Calculated properties

formula & space group & functional & reflectivity for light of wavelength 450 nm [%] & reflectivity for light of wavelength 550 nm [%] & reflectivity for light of wavelength 633 nm [%] & reflectivity for light of wavelength 650 nm [%] \\
\hline
rhombohedral Y$_{2}$Ru$_{2}$Zn$_{15}$ & R$\bar{3}$m & r²SCAN & 56 & 64 & 64 & 64 \\
orthorhombic Cu$_{13}$Al$_{3}$ & Amm2 & r²SCAN & 52 & 57 & 84 & 86 \\
tetragonal ZrNi$_{2}$In$_{5}$ & I4/mmm & r²SCAN & 54 & 54 & 55 & 55 \\
tetragonal MgPd$_{7}$As$_{2}$ & I4/mmm & r²SCAN & 53 & 55 & 61 & 62 \\
MnNi3 & Pmmn & r²SCAN & 56 & 57 & 61 & 61 \\
cubic ZrCu$_{5}$ & F$\bar{4}$3m & r²SCAN & 56 & 60 & 61 & 60 \\
tetragonal SrMg$_{2}$Pd$_{2}$ & I4/mmm & r²SCAN & 54 & 64 & 70 & 71 \\
ZnAs & P-1 & r²SCAN & 42 & 42 & 40 & 40 \\